First-principles data

Task: estimate the HSE06 ΔSCF on r²SCAN+rVV10 geometries result for a surface Hf atom (bonded to 4 F and 4 O; 2.2 Å below the adsorbate-free surface's top heavy atom) beside intact adsorbed SiHMe3 on monoclinic HfO2 (-111) surface after fluorination (18.3 × 10¹⁴ F atoms/cm²) (adsorbed at a surface density of 0.76 × 10¹⁴ per cm²) (remark: its lab check passed, but had no case like this; the surface is metastable, as it has a lower form; its calibration, in a metal, may not carry over; a bond of the surface opens; less sure for a transition metal in a compound).
Answer: BE(Hf 4f7/2) relative to E_vac of the surface prior to adsorption (single-line experimental calibration) 24.91 eV